Simulation summary

Sn3WO6 (C2/c) | r2SCAN+rVV10 | effective hole mass for density of states calculations: 7.8 m₀ | valence band effective density of states Nv at 300 K: 5.4e+20 cm^-3 | splitting of the top two valence bands: 0.00 eV
Ba2AgGa4Al3 (P-4m2) | DFT-r2SCAN | K0: 55 GPa
ScCrI6 (P-31m) | DFT-HSE06 | computed energy band gap: 1.91 eV
C16H19ClFN (P-1) | r2SCAN+rVV10 | E_form: -0.16 eV/atom
C5H4O4N2 (P21) | r2SCAN+rVV10 shifted to the HSE06 gap | static refractive index n(0): 1.97 | high-frequency dielectric constant: 3.89 | real refractive index (589 nm): 2.20 | long-wavelength refractive-index anisotropy: 0.196 | Δn at 589 nm: 0.350 | Vd: 3.6
Zr6NbPd5 (Immm) | DFT-r2SCAN | E_form: -0.50 eV/atom
CoAuSb6 (C2/m) | r2SCAN+rVV10 | net magnetic moment μ: 0.08 Bohr magnetons per atom
Cs2PdAt2Cl4 (I4/mmm) | r2SCAN+rVV10 | chlorine 3p occupation number per atom: 5.5 | centre of gravity of the occupied Cl 3p states with respect to the top of the valence band: -2.56 eV
LiEuBi (Pnma) | r2SCAN+rVV10 | electronic density of states at the Fermi level N(EF): 0.11 per eV per atom
CuMnWO6 (P42nm) | r2SCAN+U | shortest Mn–O distance: 1.89 Å | shortest W–O distance: 1.91 Å | shortest Cu–O distance: 1.98 Å
Ba4Au3Br (Cmmm) | DFT-r2SCAN | intraband plasma frequency: 1.62 eV | Fermi velocity vF (rms): 3.59 ×10⁵ m/s | product of resistivity and mean free path: 71.4 ×10⁻¹⁶ Ω m² | minimum plasma frequency: 1.53 eV | Drude plasma energy (maximum over directions): 1.77 eV | resistivity–mean free path product along the best axis: 64.2 ×10⁻¹⁶ Ω m²
Tl2PtU3O12 (R-3m) | DFT-r2SCAN | electric field gradient Vzz at Tl: -4.96 ×10²¹ V/m² | asymmetry parameter of the electric field gradient at Tl: 0.00 | electric field gradient Vzz at U: -12.9 ×10²¹ V/m² | asymmetry parameter of the electric field gradient at U: 0.30